First-principles data

Within r2SCAN, Sr2Pd6CuGe in C2/m is found to have a V/N of 20.3 Å³/atom.